According to mBEEF, NiAg4Al5 (P3m1) has a density of states within about 0.2 eV of the Fermi energy of 0.360 states/eV per atom. According to rev-vdW-DF2, Nb2WS2Se4 (P3m1) has a density of states within about 0.2 eV of the Fermi energy of 0.615 states/eV per atom. At the PBEsol level, Nb2Cr3N5 (P-6m2) shows a density of states within about 0.2 eV of the Fermi energy of 0.670 states/eV per atom. At the HSE06 level, BaAu3Cu2 (P6/mmm) shows a density of states within about 0.2 eV of the Fermi energy of 0.471 states/eV per atom, an elastic modulus C11 of 65.46 GPa, an elastic modulus C12 of 75.82 GPa, an elastic modulus C13 of 68.22 GPa, an elastic modulus C33 of 129.3 GPa and an elastic modulus C44 of 24.38 GPa. At the LDA level, W2CoPt2Si4 (P3m1) shows a density of states within about 0.2 eV of the Fermi energy of 0.494 states/eV per atom. At the LDA level, Mo2Co2Al (Immm) shows a density of states within about 0.2 eV of the Fermi energy of 0.996 states/eV per atom. At the rev-vdW-DF2 level, Pt (R-3m) shows a density of states within about 0.2 eV of the Fermi energy of 1.891 states/eV per atom and a ⟨vF⟩ of 3.422 10⁵ m/s. At the WC level, Hf2ZrTiSi4 (Pm) shows a density of states within about 0.2 eV of the Fermi energy of 0.273 states/eV per atom.